Simulation summary

Q: What does ωB97M-V//ωB97X-D3(BJ) give for the gas-phase ion-pair formation e⁻ + GaH(NMe2) → Ga(NMe2)⁺ + H⁻ + e⁻ (remark: not checked against measurements)?
A: The thermochemical threshold energy at 0 K is 7.87 eV.

Task: estimate the B2GP-PLYP-D3(BJ)//ωB97X-D3(BJ) result for gaseous CrF2 (name: chromium difluoride) (remark: not checked against measurements).
Answer: vertical ionization energy 10.13 eV, adiabatic ionization energy 9.81 eV, vertical electron affinity 1.03 eV, adiabatic electron affinity 1.62 eV and anion vertical detachment energy 1.81 eV

Q: What does transition-state theory on r2SCAN+rVV10 give for the reaction OH* + CF3C2H4SH → C3H4F3S* + H2O on a-Al$_{2}$O$_{3}$ with an OH site density of 7.2 sites/nm² (1.11 nm² cell, gas at 10 Pa) (remark: this method missed its lab check on sticking probabilities; a lower path may exist; one patch of a glass that a learned potential made; the slab has a lower form)?
A: The Arrhenius activation energy of the reaction from the adsorbed state (250 °C) is 0.90 eV, the log10 of the prefactor of the reaction from the adsorbed state in s⁻¹ (250 °C) is 12.0, the log10 of the rate constant of the reaction from the adsorbed state in s⁻¹ (250 °C) is 3.4, the log10 of the reverse rate constant in s⁻¹ (250 °C) is 3.9 and the log10 of the reaction probability per collision (250 °C) is -6.3.

Task: estimate the TASK result for V_O with added N near the a-Al$_{2}$O$_{3}$/a-InGaZnO$_{4}$ interface (1.2 Å into the amorphous Al2O3 from interface 1) (remark: one site in one model; the glass itself may hold the carrier; includes a wider rearrangement of the stack; an unsure charge correction; the same calculation in HSE06 missed its lab check).
Answer: transition level above valence band of amorphous InGaZnO4 (+4/+2) 0.27 eV

Task: estimate the B3LYP-D4/C-PCM result for the first transition state in the aqueous cleavage of the Si-C bond of SiF3-CH3 (a cluster model of a low-k organosilicate) by water (helped by NH3) (3 further explicit waters, etchant at 1 mol/L, associative path; at this point: Si-O forms and H transfer).
Answer: Si-C distance (bond to the leaving group) 1.819 Å, magnitude of the imaginary frequency 47 cm-1, Si-O distance (forming bond) 2.960 Å and angle between the forming bond and the bond to the leaving group 80 degrees

Q: What does RPBE ΔSCF on r2SCAN+rVV10 geometries give for a surface Co atom (bonded to H and 7 Si; 0.5 Å below the adsorbate-free surface's top heavy atom) beside reacted SiH3(NMe2) (split into C2H8NSi (on Co and Si) and H (on Co and Si)) on clean CoSi$_{2}$(111) surface with Si–Co–Si trilayer termination (coverage 0.91 per nm²) (remark: its lab check passed, but had no case like this; its calibration, in a metal, may not carry over; other products may be lower)?
A: The core-level Co 2p3/2 binding energy (from the Fermi level, calibrated to one measured line) is 778.50 eV.

Q: What does LDA give for polar orthorhombic (Pca21) ZrO2 with Ba on 6.25% of the cation sites and compensating vacancies on 3.12% of the O sites ((111) film at 0% biaxial strain, one quasi-random Zr30Ba2O62 cell) (remark: not checked against measurements)?
A: The lattice constant a is 5.256 Å, the lattice constant b is 5.008 Å and the lattice constant c is 5.084 Å.

Task: estimate the ωB97X-D3(BJ) result for gaseous AlCl(OSiMe3) (name: chloro(trimethylsiloxo)aluminium).
Answer: Hirshfeld charge on the Al atom 0.47 e, Hirshfeld charge on the Cl atom -0.22 e, Hirshfeld charge on the trimethylsiloxo ligand -0.25 e, Hirshfeld spin population on the Al atom 0.83, Hirshfeld spin population on the Cl atom 0.11 and Hirshfeld spin population on the trimethylsiloxo ligand 0.06

Task: estimate the r2SCAN on r2SCAN+rVV10 geometries result for a surface Si atom (bonded to 4 Ni and Si, and to Cl and Zr of the adsorbate; level with the adsorbate-free surface's top heavy atom) beside intact adsorbed ZrCl4 on clean NiSi(010) (Pnma setting, b the shortest axis) (coverage 0.89 per nm²) (remark: the thin slab distorts; the surface is metastable, as it has a lower form; a bond of the surface opens).
Answer: Bader charge of Si (ground state) 0.64 e and Bader charge of Si (with the core hole, counting its charge) -0.16 e

Q: What does r2SCAN give for the Si adatom on Si-terminated C49 HfSi2(021) (ideal cut) (remark: this method missed its lab check on pure metals' adatoms; another, rearranged cut of this plane is lower; this ideal face wouldn't be stable in equilibrium)?
A: The migration barrier (along [100]) is 0.35 eV and the migration barrier counted from the lowest metastable state on its path (along [100]) is 0.08 eV.

Task: estimate the HSE06 result for interstitial C in 3C-silicon carbide [F-43m, #216] (3C polytype, charge +1, spin 1/2, about D2 symmetry, nucleus: Si with 4 C at 1.87 to 1.90 Å, 3.08 Å from the atom with the most spin, mean of 4 alike) (remark: the isotropic part lacks core polarization).
Answer: isotropic ²⁹Si hyperfine coupling a -3.63 MHz and axial ²⁹Si hyperfine coupling b (A∥ = a + 2b) -0.40 MHz

Task: estimate the harmonic transition-state theory on r2SCAN+rVV10//rev-vdW-DF2 result for the Mo(110)-mediated dissociation AlH(N(CH$_{3}$)$_{3}$)_ad → Al(N(CH$_{3}$)$_{3}$)_ad + H_ad (remark: the same calculation in rev-vdW-DF2 missed its lab check on barriers).
Answer: log10 of the forward rate constant in s⁻¹ (200 °C) 13.0, log10 of the forward rate constant in s⁻¹ (300 °C) 13.0, log10 of the forward rate constant in s⁻¹ (400 °C) 13.0 and log10 of the backward rate constant in s⁻¹ (300 °C, per site at unit coverages) 11.0

Task: estimate the CCSD(T)//ωB97X-D3(BJ) result for fragmentation of a free RhH molecule into atomic rhodium and the H⁻ anion upon electron capture (remark: not checked against measurements; a ground state's spin is unsure; an atom's spin-orbit lowering may be too small).
Answer: thermochemical threshold energy at 0 K 2.16 eV

Task: estimate the HSE06-D3(BJ)//r2SCAN+rVV10 result for the reaction SnH3* → SnH* + H2(g) (elimination from an adsorbed fragment; the group's H leaves with one of its own H atoms) at two bonded surface atoms (Ge-SnH3 and Ge-H) on Si(110) with H termination away from the reaction site (1.25 nm² cell) (remark: not checked against measurements; the surface rearranged as it relaxed).
Answer: reaction energy (to the separated products) 0.56 eV, reaction energy (to the adsorbed products, before desorption) 0.50 eV and desorption energy of the gaseous product 0.07 eV

Q: What does r2SCAN give for a Zn atom (bonded to 5 O; 3.72 Å from the defect) at an O vacancy holding two H (charge 0; as two H on metals; the missing O was bonded to 2 Ga and 1 Zn; nearest metals Zn at 1.9 Å, Ga at 1.9 Å, Ga at 2.1 Å, Ga at 3.0 Å and Ga at 3.1 Å) in non-crystalline In–Ga–Zn oxide with [In]:[Ga]:[Zn] = 1:1:4 (remark: such values missed their lab check; a learned potential made the glass; includes a lasting rearrangement of the glass)?
A: The quadrupole coupling C_Q of ⁶⁷Zn is -26.4 MHz and the field-gradient asymmetry η is 0.83.

Task: estimate the DLPNO-CCSD(T)/CBS//B3LYP-D4 plus ωB97M-V/SMD solvation result for the aqueous-phase reaction of H2O with Si(SiH$_{3}$)$_{2}$F-SiH$_{3}$ (Si cluster model) that breaks the Si-Si bond (3 further explicit waters, in pure water, associative path) (remark: this method missed its lab check; the change with temperature is unreliable).
Answer: log10 of the Eyring rate per bond in s⁻¹ (80 °C, in pure water) -5.7 and log10 of the Eyring rate per bond in s⁻¹ (160 °C, in pure water) -3.7

Task: estimate the r2SCAN+rVV10 result for a C atom (in C2H4O; bonded to 3 H and C) of reacted MeCHO (turned into C3H7O (with CH3 from the slab, on Si)) on amorphous SiO$_{2}$ surface at a coverage of 4.1 Si-CH$_{3}$ groups per nm² (coverage 0.69 per nm²) (remark: one small patch, and a learned potential made the glass; other products may be lower).
Answer: bond length C-H 1.09 Å, bond length C-C 1.51 Å and height above the adsorbate-free surface's top heavy atom 0.3 Å

Task: estimate the transition-state theory on optB88-vdW//r2SCAN+rVV10 result for the reaction Ti(NMe2)4 → Ti(NMe2)3* + NMe2* (Ti(NMe2)4 = tetrakis(dimethylamido)titanium) at a full inhibitor layer of acetic acid (bound by AcOH → C2H3O2* + ½ H2; 7.6 per nm²), less one molecule per cell, on clean ruthenium (0001) surface (1.57 nm² cell, gas at 10 Pa) (remark: not checked against measurements; a surface atom is drawn up, over an unknown barrier; from a constrained structure, not a true saddle; with estimated vibrations).
Answer: log10 of the rate constant of the reaction from the adsorbed state in s⁻¹ (250 °C) -48.7

Task: estimate the r2SCAN+rVV10 result for polar orthorhombic (Pca21) Hf0.5Zr0.5O2 with Sc on 6.25% of the cation sites and F on 3.12% of the anion sites (stress-free, one quasi-random Hf15Zr15Sc2O62F2 cell, uniform polarization reversal through the tetragonal structure).
Answer: mean travel of the anions relative to the cations 0.567 Å and effective charge of an anion over its travel -1.89 e

Q: What does r2SCAN+rVV10 give for a freestanding (010)-oriented monoclinic Hf$_{0.5}$Zr$_{0.5}$O$_{2}$ (P21/c) thin film with a thickness of 6 cation layers (Hf and Zr in alternate planes, at -3% biaxial strain, bare) (remark: not checked against measurements)?
A: The mean cation Bader charge in cation layer 1 (counted from the face with the higher vacuum level) is 2.60 e, the mean cation Bader charge in cation layer 2 (counted from the face with the higher vacuum level) is 2.64 e, the mean cation Bader charge in cation layer 3 (counted from the face with the higher vacuum level) is 2.65 e, the mean cation Bader charge in cation layer 4 (counted from the face with the higher vacuum level) is 2.65 e, the mean cation Bader charge in cation layer 5 (counted from the face with the higher vacuum level) is 2.64 e and the mean cation Bader charge in cation layer 6 (counted from the face with the higher vacuum level) is 2.60 e.

Task: estimate the CCSD(T)//ωB97X-D3(BJ) result for gaseous Os(OH) (name: hydroxoosmium) (remark: not checked against measurements; includes a large, rough spin-orbit shift).
Answer: vertical ionization energy 8.44 eV

Task: estimate the transition-state theory on rev-vdW-DF2//r2SCAN+rVV10 result for the reaction O-H* + SiMe3(NMe2) → O-SiMe3* + HNMe2 (SiMe3(NMe2) = (dimethylamino)trimethylsilane) on hydroxylated hexagonal La2O3(0001), with 10.0 OH per nm² (1.20 nm² cell, gas at 10 Pa) (remark: not checked against measurements; the slab has a lower form; the surface has many forms, and lower ones may exist).
Answer: Arrhenius activation energy of desorption of the gaseous product (250 °C) 0.51 eV and log10 of the rate constant of desorption of the gaseous product in s⁻¹ (250 °C) 11.4

Q: What does r2SCAN+rVV10 give for the reaction O-H* + Ru(tmm)(CO)3 → O-Ru(CO)3(tmm·H)* (Ru(tmm)(CO)3 = tricarbonyl(trimethylenemethane)ruthenium) at a full inhibitor layer of trimethoxy(propyl)silane (bound by Si(nPr)(OMe)3 + H* → SiC5H13O2* + CH4O; 2.0 per nm²), less one molecule per cell, on amorphous WO3 with 4.1 OH per nm² (a model of tungsten's native oxide) (1.46 nm² cell) (remark: not checked against measurements; one patch of a glass that a learned potential made)?
A: The reaction energy (from the separated reactants to the adsorbed products) is -0.63 eV.

Task: estimate the r2SCAN+rVV10 result for the reaction Si-O + H2O → Si-OH + H-O of one molecule with one Si-O bond in BPSG oxide with atomic ratios B/Si = 3/14 and P/Si = 2/14 (simulation cell Si$_{28}$B$_{6}$P$_{4}$O$_{75}$) (at one 1.65 Å bond picked for a low product, with the attacked Si bonded to 4 O, and the leaving O to 1 P and 1 Si at an angle of 137° to the bond, before the molecule comes) (remark: the glass is a bond-switching model).
Answer: Bader charge of the attacked Si 3.27 e and Bader charge of the leaving O -1.59 e